Calculated properties

1. KBe2F5 [No. 15]: r²SCAN+rVV10 net spin moment 0.00 Bohr magnetons per atom
2. Sr2FeCrAsO3 [P4/nmm]: r2SCAN net spin moment 0.00 Bohr magnetons per atom
3. Na2MgCl4 [Pbam]: PBE net spin moment 0.00 Bohr magnetons per atom
4. LiV2O2F [No. 139]: r²SCAN+rVV10 net spin moment 0.00 Bohr magnetons per atom
5. SiH3 [No. 14]: r²SCAN+D3 net spin moment 0.00 Bohr magnetons per atom
6. Ba3PtC2 [No. 148]: HSE06 net spin moment 0.04 Bohr magnetons per atom
7. KMoCl3 [No. 15]: r²SCAN+U net spin moment 0.00 Bohr magnetons per atom
8. Lu2OsCl2 [No. 166]: r²SCAN+rVV10 net spin moment 0.13 Bohr magnetons per atom
9. Cs3NiSiO5 [P21/m]: r²SCAN+U (remark: the magnetic order is undecided) net spin moment 0.10 Bohr magnetons per atom
10. Rb3Mn2Br7 [No. 139]: r²SCAN+U net spin moment 0.00 Bohr magnetons per atom
11. ScOF [No. 109]: HSE06 net spin moment 0.00 Bohr magnetons per atom
12. MgCdTe2 [Pmc21]: r²SCAN+rVV10 net spin moment 0.00 Bohr magnetons per atom
13. TlVCl3 [No. 194]: r²SCAN+U net spin moment 0.00 Bohr magnetons per atom
14. BaUO3 [No. 74]: r2SCAN net spin moment 0.40 Bohr magnetons per atom
15. CsFe2O3Cl [No. 160]: PBE net spin moment 0.00 Bohr magnetons per atom
16. KMn2F7 [C2/c]: PBE net spin moment 0.80 Bohr magnetons per atom
17. Li2CoO3 [No. 43]: r²SCAN+U net spin moment 0.00 Bohr magnetons per atom
18. LiMn2P2 [No. 115]: r2SCAN net spin moment 0.00 Bohr magnetons per atom
19. Ni5Pd3 [No. 123]: r2SCAN net spin moment 0.64 Bohr magnetons per atom
20. Ba5SrO2(CO4)2 [No. 4]: r2SCAN net spin moment 0.00 Bohr magnetons per atom
21. Cs2SnIrO6 [No. 164]: r2SCAN (remark: the magnetic order is undecided) net spin moment 0.22 Bohr magnetons per atom
22. Sr2Mn2SbAs3 [No. 31]: r²SCAN+rVV10 net spin moment 0.00 Bohr magnetons per atom
23. Na2AgFe3O6 [No. 166]: r²SCAN+U (remark: the magnetic order is undecided) net spin moment 0.00 Bohr magnetons per atom
24. Rb6AuBiTe [Imm2]: r²SCAN+rVV10 net spin moment 0.00 Bohr magnetons per atom
25. Ca4NiO5 [No. 166]: r²SCAN+U (remark: the magnetic order is undecided) net spin moment 0.20 Bohr magnetons per atom
26. K3P2Cl9 [No. 150]: PBE net spin moment 0.00 Bohr magnetons per atom
27. CsKTe3 [No. 47]: PBE net spin moment 0.00 Bohr magnetons per atom
28. Na2AgSbBr6 [No. 12]: r²SCAN+rVV10 net spin moment 0.00 Bohr magnetons per atom
29. CeAgAl3 [I4mm]: r2SCAN (remark: the magnetic order is undecided) net spin moment 0.00 Bohr magnetons per atom
30. BeCrCl4 [I4/mcm]: r²SCAN+U+rVV10 net spin moment 0.00 Bohr magnetons per atom
31. LuHfHO3 [R3m]: r2SCAN net spin moment 0.00 Bohr magnetons per atom
32. Mn3Cu4Au2Al3 [No. 164]: r2SCAN net spin moment 0.99 Bohr magnetons per atom